DFT results

Calculations on a sheet of SnTeS4 [C2/m] (1 layer) with rVV10 yield an electron affinity of 5.44 eV.
With DFT (r2SCAN), we obtain for the ordered Ga0.5Al0.5Bi(11-20) surface [R3m] (11.2 Å film) an electron affinity of 4.05 eV.
With HISS, we obtain for a free-standing 2D crystal of Bi2CaS4 [R-3m] (1 layer) an electron affinity of 4.72 eV.
Calculations on the PdCs2H4(1 0 0) surface [P42/mnm] (6.1 Å film) with WC yield an electron affinity of 0.52 eV.